1. YCrTeO6 (space group P-31c), neutral O monovacancy (VO), O-rich growth conditions: r2SCAN+U change in total magnetic moment 0.0 μ_B
2. PuGa2 (space group P6/mmm), (10-11) surface plane, Ga-terminated, with Pu beneath: r2SCAN work function φ 3.56 eV